Calculated properties

aqueous conversion of [VO(C2H3O2)(H2O)4]⁺ (distorted octahedral, doublet, ligand bound by 1 carboxyl O) to [VO(C2H3O2)(H2O)3]⁺ (square pyramidal, doublet, ligand bound by 1 carboxyl O), balanced by liquid water; ligand, in any protonation state: acetate
functional: PBE0-D3(BJ)/SMD//B3LYP-D4 with no outer waters
remark: not checked against measurements
standard Gibbs energy change (ΔG°, 25 °C): 4.0 kJ mol⁻¹

aqueous oxidation of the Si-P bond of Si(OH)3-PH2 (a cluster model of phosphorus-doped silicon) by HO2⁻, 3 further explicit waters, etchant at 1 mol/L, an alternative to the lowest path found, multistep oxidation
functional: LC-ωPBE-D3(BJ)/SMD//B3LYP-D4
remark: this method missed its lab check
largest free energy barrier at 25 °C measured from the reactants or any preceding minimum: 82.7 kJ mol⁻¹

Mg on Ga's site with added H near the interface of amorphous SiO2 on amorphous InGaZnO4, 2.7 Å into the amorphous InGaZnO4 from interface 1
functional: HSE06
remark: one site in one model; a metastable level; the glass itself may hold the carrier; this method missed its lab check
E(+1/0) − EV, with EV of amorphous InGaZnO4: 0.43 eV

a-HfO2/a-In3GaZn2O8 stack, Zn atom (bonded to 4 O at 1.89 to 1.99 Å; 2.2 Å from the defect's centre; 5.0 Å into the amorphous In3GaZn2O8 from the interface) at interstitial H (charge +1; 3.2 Å into the amorphous In3GaZn2O8 from the interface) in a stack
functional: PBEsol ΔSCF on HSE06 geometries
remark: atoms' shifts narrowly missed their lab check; one small model of the interface
defect-induced shift in the Zn 2p binding energy of the same atom: 0.47 eV
initial-state contribution to the Zn 2p core-level shift relative to the same atom without the defect: 0.45 eV
final-state term of ΔEB(Zn 2p) relative to the same atom in the defect-free model: 0.02 eV

anatase (TiO2), Co dopant on a Ti site, charge -1, spin 2, about Cs symmetry, nucleus: O with 2 Ti at 1.87 to 1.88 Å and 1 Co at 2.09 Å, 2.09 Å from the atom with the most spin
functional: HSE06
local p-channel spin population (PAW-sphere projection): 0.078 electrons

breaking of the silicon-oxygen (Si-O) bond of the SiO2 model cluster Si(OSiH3)(OH)2-OH by OH⁻ in water, 3 further explicit waters, etchant at 1 mol/L, associative path
functional: DLPNO-CCSD(T)/CBS//B3LYP-D4 plus ωB97M-V/SMD solvation
remark: this method missed its lab check; the change with temperature is unreliable
log10 of the Eyring rate constant per bond (s⁻¹) at 80 °C and 1 M etchant: 4.3

monoclinic HfO2 (space group P2_1/c), Ti dopant on a Hf site next to a Sn dopant on a Hf site, charge 0, atom: O with 1 Sn at 2.02 Å, 1 Hf at 2.04 Å and 1 Ti at 2.05 Å, 2.0 Å from the defect
functional: PBEsol ΔSCF on r2SCAN geometries
remark: such values missed their lab check
O 1s core-level shift relative to the same site in the perfect crystal: 0.04 eV
O 1s binding energy minus its site-averaged value in the defect-free lattice: -0.20 eV

subsurface O interstitial at the Rh(211) stepped surface, the most weakly bound atom of an adsorbed layer of 5.6 O atoms/nm² (4 per cell), with the others left on the surface, most stable site 2.15 to 4.3 Å deep
functional: rev-vdW-DF2
maximum displacement of a substrate atom due to all O atoms in the supercell: 0.40 Å
substrate deformation energy per supercell caused by all its O atoms: 2.39 eV

pristine α-Al2O3(0001), band of the antisymmetric N-C stretch of CH3 bonded to N (the higher in wavenumber of 2 such; one mode per cell) at the reacting site after the step SiMe2(NMe2)2 → SiMe2(NMe2)* + NMe2*, 1.4 nm² cell
functional: PBEsol
remark: not checked against measurements; other bonds also changed, which the equation doesn't show; the product may have lower forms; rough, from few k-points
IR band intensity per simulation cell (sum over both field directions parallel to the surface): 100 km/mol

GaAs, As monovacancy next to a Zn dopant on a Ga site, charge +1, spin 1/2, about Cs symmetry, nucleus: Ga with 4 As at 2.45 to 2.47 Å, 4.04 Å from the atom with the most spin
functional: HSE06
remark: this charge is never the stable one
Voronoi spin population of the atom: 0.018 electrons
l = 0 projected spin population in the atom's PAW sphere: 0.004 electrons
local p-channel spin population (PAW-sphere projection): 0.009 electrons
d contribution to the site's PAW-sphere spin magnetisation: 0.002 electrons

H-terminated Ge(110) (one H per top Ge atom) with 4.4 H per nm² replaced by Br, 1.36 nm² cell
functional: RPBE//r2SCAN+rVV10
remark: r2SCAN+rVV10 missed its lab check on level shifts
E_vac(modified) − E_vac(unmodified), each relative to the potential deep in the slab: 0.96 eV

BPSG oxide with atomic ratios B/Si = 3/14 and P/Si = 2/14 (simulation cell Si28B6P4O75), reaction P-O + CH3OH → P-OCH3 + H-O of one molecule with one P-O bond, at one 1.57 Å bond picked as typical, with the attacked P bonded to 4 O, and the leaving O to 1 P and 1 Si at an angle of 123° to the bond, before the molecule comes
functional: r2SCAN+rVV10
remark: the glass is a bond-switching model
net Bader charge of the phosphorus atom under attack: 3.77 e
net Bader charge on the departing O: -1.59 e

V_In–3H complex near the interface of a-HfO2 on a-In2O3, 3.0 Å into the amorphous In2O3 from interface 1
functional: HISS
remark: one site in one model; the same calculation in HSE06 missed its lab check
E(+2/0) − EV, with EV of amorphous In2O3: 1.84 eV

a-Al2O3/a-In3GaZn2O8 stack, Zn atom (bonded to 4 O at 1.87 to 2.01 Å; 2.2 Å from the defect's centre; 2.6 Å into the amorphous In3GaZn2O8 from the interface) at an O vacancy (charge +2; 1.1 Å into the amorphous In3GaZn2O8 from the interface) in a stack
functional: HSE06 ΔSCF
remark: atoms' shifts narrowly missed their lab check; one small model of the interface; includes a wider rearrangement of the stack
defect-induced shift in the Zn 2p binding energy of the same atom: 0.55 eV

NbC (space group Fm-3m), in tension along [110], other stresses relaxed
functional: r2SCAN
remark: past the first instability in r2SCAN
lateral strain ε_lat parallel to [001] at 10% axial extension: -1.6 %
lateral strain ε_lat parallel to [001] at 12.5% axial extension: -1.9 %
lateral strain ε_lat parallel to [001] at 15% axial extension: -2.4 %
lateral strain ε_lat parallel to [001] at 17.5% axial extension: -2.9 %
lateral strain ε_lat parallel to [001] at 20% axial extension: -3.3 %
lateral strain ε_lat parallel to [001] at 22.5% axial extension: -3.7 %

wet-etch step in which H3PO4 in water breaks the Ta-O bond of the Ta2O5 cluster model TaO(OH)2-OTaO(OH)2, 1 further explicit water, etchant at 1 mol/L, a path on which the metal first binds the new group
functional: LC-ωPBE-D3(BJ)/SMD//B3LYP-D4
remark: this method missed its lab check; the change with temperature is unreliable; the metal has fewer neighbors than in many solids, so may react far more easily than its film; the metal may hold too few waters; ωB97M-V's barriers on metals are below measured ones; forms with a further bridge, which can be much lower, were left out
log10 of the Eyring rate constant per bond (s⁻¹) at 80 °C and 1 M etchant: 3.1
log10 of the Eyring rate constant per bond (s⁻¹) at 160 °C and 1 M etchant: 4.9